| Compound | Space group | Functional | Calculated least direct gap [eV] |
|---|---|---|---|
| HfGeO4 | I41/a | hybrid DFT (HSE06) | 6.31 |